Calculated properties

Task: estimate the r2SCAN result for one H atom captured in an O vacancy in a-InGaMgO_x (In:Ga:Mg = 1:1:1) (avg. over sites) (remark: a learned potential made the glass; not checked against measurements; leaves out levels buried in the valence band, so may be too shallow; some of its traps are shallow in r2SCAN, and may ionise in a larger cell).
Answer: Ed − EC (filled KS defect level), q = -1 -0.56 eV

Task: estimate the r2SCAN result for interstitial H in amorphous In-Sn-Zn oxide (In:Sn:Zn = 3:1:2) (mean over sites) (remark: a learned potential made the glass; not checked against measurements; leaves out levels buried in the valence band, so may be too shallow; some of its traps are shallow in r2SCAN, and may ionise in a larger cell).
Answer: occupied single-particle defect level vs. conduction band minimum, q = -1, hydroxyl adjacent to two trapped electrons -0.16 eV